HSE06 run on GaAlInBP4 (space group Pm, monoclinic) finished: volume per atom = 19.2 Å3/atom